fluorite-type SiO2 in Fm-3m | non-SCC DFTB (tight binding) | ΔE relative to I4/mmm: 1575 meV per atom
fcc tin | LDA+SOC (remark: doubtful: the k-mesh, or the interpolation on it, may be too coarse) | ΔE relative to I4/mmm: 20.32 meV per atom
orthorhombic tantala (Ta2O5) in Pmmn, No. 59 | PET-OMat-S (machine-learned potential) | ΔE relative to I4/mmm: -123.3 meV per atom
cubic mercury(I) chloride (HgCl) in Fm-3m, No. 225 | LDA (remark: doubtful: it includes the strain energy of another functional's geometry) | ΔE relative to I4/mmm: 328.1 meV per atom
orthorhombic strontium peroxide (SrO2) in Cmcm, No. 63 | r2SCAN+rVV10 (remark: doubtful: it includes the strain energy of another functional's geometry) | ΔE relative to I4/mmm: 77.97 meV per atom
cubic mercury(I) fluoride (HgF) in F-43m, No. 216 | r²SCAN (remark: doubtful: it includes the strain energy of another functional's geometry) | ΔE relative to I4/mmm: 455.2 meV per atom
Nb2O5 in P2/m | GGA-PBE (remark: doubtful: it includes the strain energy of another functional's geometry) | ΔE relative to I4/mmm: -81.05 meV per atom
sphalerite-type cuprous fluoride | AM05 (remark: doubtful: it includes the strain energy of another functional's geometry) | ΔE relative to I4/mmm: 57.24 meV per atom